First-principles data

lead iodide PbI2 in R-3
functional: r2SCAN+rVV10
net magnetization: 0.00 μB/atom

La10Ru5Br4 in C2/m
functional: r2SCAN+rVV10
net magnetization: 0.00 μB/atom